{"compound": "Ni16Be8Si8H", "space_group": "Immm", "system": "no spin", "method": "r2SCAN", "mass density [g/cm³]": 6.48, "cohesive energy of the solid [eV/atom]": 4.84, "DOS at the Fermi level [per eV per atom]": 0.369}